formula & space group & system & theory & result \\
\hline
monoclinic HfO2 & P21/c & neutral O interstitial, 24-atom cell & DFT-PBEsol & maximum change in position of a host atom 0.690 Å \\
(100)-oriented MgZn$_{2}$S$_{2}$Se surface & I-4m2, tetragonal & 4.0 Å thick layer & PBE+D3(BJ) & VBM depth below vacuum 5.9 eV \\
(0001)-oriented hexagonal WSi$_{2}$ surface & - & 6.6 Å thick layer & DFT-PBEsol & surface energy 2.3 J m-2 \\
RuIrCu6Al8 & Cmmm & Ni substituting for Cu (next to 8 Al and 6 Cu), 8.33% Ni & DFT-PBE & cell length a 6.015 Å; lattice constant b 23.57 Å; unit cell dimension c 3.016 Å; mean dopant–neighbour distance over the 14 closest atoms 2.744 Å; atomic volume change ΔΩ/Ω$_{0}$ -0.754 % \\
MgZn$_{2}$O$_{3}$ & P3m1, trigonal & neutral magnesium antisite on the zinc site (site 3 of 4), 36-atom supercell, elemental reference states & SevenNet-l3i5+D3(BJ) (machine-learned potential) & formation energy -2.5 eV \\
(101)-oriented CuO surface & P4$_{2}$/mmc, tetragonal & 10.1 Å thick layer & DFT-PBEsol & mean nearest-neighbour distance 1.884 Å; film thickness (nucleus to nucleus) 8.655 Å; min. internuclear distance 1.833 Å \\
(100)-oriented AgAl surface & P2/m, monoclinic & 13.5 Å thick layer & PBE+D3 & average DOS within approximately ±0.2 eV of the Fermi level 0.334 states/eV per atom \\
HfFePb & P-62m, hexagonal & - & SevenNet-0 (machine-learned potential) & ΔE$_{f}$ 0.1 eV atom⁻¹ \\